First-principles data

[r²SCAN] orthorhombic Sn2RhLa [Cmcm]: mean atomic volume = 24.9 Å³/atom